Q: What does r²SCAN+D4 give for a (010) slab of monoclinic BiIn2GaS6 [P21/m, No. 11] (7.6-Å-thick slab)?
A: The E_surf is 0.47 J m⁻².

Q: What does DFT-r2SCAN give for a (11-20) slab of rhombohedral CdCN2 (cadmium carbodiimide) [R-3m, No. 166] (8.8-Å-thick slab)?
A: The E_surf is 0.58 J m⁻².

Task: estimate the DFT-HSE06 result for a (0001) slab of rhombohedral Ca4Pd2Au [R-3m, No. 166] (8.1-Å-thick slab) (remark: doubtful: it includes the strain energy of another functional's geometry).
Answer: E_surf 0.49 J m⁻²

Task: estimate the DFT-PBEsol result for the (010) surface of InGaAl2P2Sb2 [Cm] (8.3 Å film).
Answer: E_surf 0.47 J m⁻²

Q: What does r²SCAN+SOC give for a (010) slab of orthorhombic Pt2B [Fddd, No. 70] (6.4-Å-thick slab) (remark: doubtful: it includes the strain energy of another functional's geometry)?
A: The E_surf is 1.59 J m⁻².

Q: What does DFT-r2SCAN give for a (100) slab of tetragonal NaMg2AlSe4 [I-42m, No. 121] (6.3-Å-thick slab)?
A: The E_surf is 0.63 J m⁻².

Task: estimate the DFT-HSE06 result for a (001) slab of cubic Co4GaSe8 [F-43m, No. 216] (5.0-Å-thick slab) (remark: doubtful: it includes the strain energy of another functional's geometry).
Answer: E_surf 0.65 J m⁻²

Task: estimate the MS-B86bl result for a (110) slab of orthorhombic Sc2CuS [Cmcm, No. 63] (10.5-Å-thick slab) (remark: doubtful: it includes the strain energy of another functional's geometry).
Answer: E_surf 1.37 J m⁻²

Q: What does r²SCAN+rVV10 give for the (100) surface of ScFeC2 [P4/nmm] (5.0 Å film) (remark: doubtful: it includes the strain energy of another functional's geometry)?
A: The E_surf is 2.29 J m⁻².

Task: estimate the PET-OMat-S (machine-learned potential) result for the (010) surface of ScNiGa2 [Cmcm] (9.5 Å film).
Answer: E_surf 1.12 J m⁻²

Q: What does r²SCAN+rVV10 give for the (100) surface of InGa3N4 [I-42m] (9.3 Å film) (remark: doubtful: it includes the strain energy of another functional's geometry)?
A: The E_surf is 2.54 J m⁻².

Q: What does MS0 give for a (010) slab of monoclinic SrRh2Bi2 [P21/m, No. 11] (9.5-Å-thick slab) (remark: doubtful: it includes the strain energy of another functional's geometry)?
A: The E_surf is 0.75 J m⁻².

Q: What does DFT (LDA) give for a (110) slab of tetragonal Sn4GeTe5 [I4, No. 79] (13.9-Å-thick slab) (remark: doubtful: it includes the strain energy of another functional's geometry)?
A: The E_surf is 0.36 J m⁻².

Task: estimate the AM05 result for the (110) surface of Ba2Hf3O8 [C2/m] (5.7 Å film) (remark: doubtful: it includes the strain energy of another functional's geometry).
Answer: E_surf 0.91 J m⁻²

Task: estimate the DFT-HSE06 result for the (110) surface of La3Ru2Cu4 [C2/m] (7.8 Å film) (remark: doubtful: it includes the strain energy of another functional's geometry).
Answer: E_surf 0.92 J m⁻²

Task: estimate the DFT-PBEsol result for a (001) slab of tetragonal IrNi2 [I4/mmm, No. 139] (15.4-Å-thick slab).
Answer: E_surf 2.47 J m⁻²

Task: estimate the DFT-PBEsol result for a (100) slab of monoclinic BaInGa2Ge [C2, No. 5] (9.7-Å-thick slab).
Answer: E_surf 0.55 J m⁻²

Q: What does PET-OMat-S (machine-learned potential) give for a (101) slab of tetragonal CaZr4Zn5 [P4/mmm, No. 123] (13.2-Å-thick slab)?
A: The E_surf is 1.35 J m⁻².

Q: What does MACE-MPA-0 (machine-learned potential) give for a (110) slab of monoclinic Sc8FeCu2 [C2/m, No. 12] (13.4-Å-thick slab)?
A: The E_surf is 1.28 J m⁻².

Q: What does DFT-PBEsol give for a (010) slab of monoclinic Sr5CaO6 [C2/m, No. 12] (5.4-Å-thick slab)?
A: The E_surf is 1.36 J m⁻².

Q: What does DFT (LDA) give for a (110) slab of tetragonal Ag3Cu2 [P4mm, No. 99] (4.0-Å-thick slab) (remark: doubtful: it includes the strain energy of another functional's geometry)?
A: The E_surf is 1.43 J m⁻².

Q: What does SevenNet-l3i5 (machine-learned potential) give for a (010) slab of orthorhombic Sc3CoAg2 [Cmmm, No. 65] (6.8-Å-thick slab)?
A: The E_surf is 1.02 J m⁻².

Q: What does EAM (force field) give for a (100) slab of orthorhombic TaPd3 [Pmmn, No. 59] (6.8-Å-thick slab)?
A: The E_surf is 1.40 J m⁻².

Q: What does vdW-DF-C09 give for a (100) slab of tetragonal V7Cr [I4/mmm, No. 139] (6.2-Å-thick slab) (remark: doubtful: it includes the strain energy of another functional's geometry)?
A: The E_surf is 3.15 J m⁻².